DFT results

- monoclinic HfO2 (P21/c), Lu on Hf's site next to Lu on Hf's site, net spin 1 μB at charge -1 and 0 μB at charge -2, in a metastable form at charge -1: r2SCAN meta-GGA (remark: one charge is never the lowest (negative U); the pair isn't bound at some charges; from an extrapolated curve; such values missed their lab check) reorganization energy in charge state -1, from the optimized geometry of charge state -2 0.32 eV, Huang–Rhys factor in charge state -1, starting from the geometry of charge state -2 4.9
- HfZrO4 (Pc), Rh on Hf's site, net spin 1 μB at charge -4 and 0 μB at charge -5, in a metastable form at charge -5: r2SCAN meta-GGA (remark: it has rearranged away from the named sites; one charge is never the lowest (negative U); such values missed their lab check) reorganization energy in charge state -4, from the optimized geometry of charge state -5 1.08 eV, Huang–Rhys factor in charge state -4, starting from the geometry of charge state -5 38, effective phonon energy at charge -4, -4/-5 configuration coordinate 23 meV, reorganization energy in charge state -5, from the optimized geometry of charge state -4 0.98 eV, Huang–Rhys factor in charge state -5, starting from the geometry of charge state -4 32, effective phonon energy at charge -5, -4/-5 configuration coordinate 24 meV
- beta-Ga$_{2}$O$_{3}$, native O interstitial, spin-polarized, total moment 1 μB at charge state +1 and 0 μB at charge state 0: HSE06 hybrid DFT (remark: such values missed their lab check) reorganization energy in charge state +1, from the optimized geometry of charge state 0 1.46 eV, Huang–Rhys factor in charge state +1, starting from the geometry of charge state 0 45, effective phonon energy at charge +1, +1/0 configuration coordinate 28 meV, reorganization energy in charge state 0, from the optimized geometry of charge state +1 1.76 eV, Huang–Rhys factor in charge state 0, starting from the geometry of charge state +1 42, effective phonon energy at charge 0, +1/0 configuration coordinate 38 meV
- corundum (Al$_{2}$O$_{3}$), O vacancy neighboring substitutional Y on the Al site, spin-polarized, total moment 0 μB at charge state 0 and 1 μB at charge state -1: HSE06 hybrid DFT (remark: such values missed their lab check) reorganization energy in charge state 0, from the optimized geometry of charge state -1 1.25 eV, Huang–Rhys factor in charge state 0, starting from the geometry of charge state -1 22, effective phonon energy at charge 0, 0/-1 configuration coordinate 45 meV, reorganization energy in charge state -1, from the optimized geometry of charge state 0 1.27 eV, Huang–Rhys factor in charge state -1, starting from the geometry of charge state 0 22, effective phonon energy at charge -1, 0/-1 configuration coordinate 47 meV
- c-Si, interstitial C neighboring substitutional Au, spin-polarized, total moment 1 μB at charge state 0 and 0 μB at charge state -1: HSE06 hybrid DFT (remark: the spin is unsure; the same atoms are lower as another defect; may be a broken-symmetry spin state; such values missed their lab check) reorganization energy in charge state 0, from the optimized geometry of charge state -1 0.09 eV, Huang–Rhys factor in charge state 0, starting from the geometry of charge state -1 4.3, effective phonon energy at charge 0, 0/-1 configuration coordinate 21 meV, reorganization energy in charge state -1, from the optimized geometry of charge state 0 0.10 eV, Huang–Rhys factor in charge state -1, starting from the geometry of charge state 0 4.4, effective phonon energy at charge -1, 0/-1 configuration coordinate 22 meV
- α-quartz SiO$_{2}$ (P3$_{2}$21, No. 154), substitutional Sn on the Si site neighboring substitutional Al on the Si site, spin-polarized, total moment 0 μB at charge state -1 and 1 μB at charge state -2: HSE06 hybrid DFT (remark: the same atoms are lower as another defect; the pair isn't bound at some charges; from an extrapolated curve; such values missed their lab check) reorganization energy in charge state -2, from the optimized geometry of charge state -1 2.04 eV, Huang–Rhys factor in charge state -2, starting from the geometry of charge state -1 68
- rutile SnO$_{2}$ (P4$_{2}$/mnm, No. 136), substitutional N on the O site, spin-polarized, total moment 2 μB at charge state +3 and 1 μB at charge state +2: HISS (remark: it has rearranged away from the named sites; one charge is never the lowest (negative U); such values missed their lab check) reorganization energy in charge state +3, from the optimized geometry of charge state +2 1.65 eV, Huang–Rhys factor in charge state +3, starting from the geometry of charge state +2 48, effective phonon energy at charge +3, +3/+2 configuration coordinate 31 meV, reorganization energy in charge state +2, from the optimized geometry of charge state +3 1.79 eV, Huang–Rhys factor in charge state +2, starting from the geometry of charge state +3 49, effective phonon energy at charge +2, +3/+2 configuration coordinate 33 meV
- 4H-SiC (P6$_{3}$mc, No. 186), Si vacancy neighboring antisite C on the Si sublattice, at the h site of Si and the k site of Si, spin moment 2 μB in charge state -2 and 1 μB in charge state -3: HISS (remark: the spin is unsure; such values missed their lab check) reorganization energy in charge state -2, from the optimized geometry of charge state -3 0.43 eV, Huang–Rhys factor in charge state -2, starting from the geometry of charge state -3 5.6, effective phonon energy at charge -2, -2/-3 configuration coordinate 70 meV, reorganization energy in charge state -3, from the optimized geometry of charge state -2 0.44 eV, Huang–Rhys factor in charge state -3, starting from the geometry of charge state -2 5.6, effective phonon energy at charge -3, -2/-3 configuration coordinate 74 meV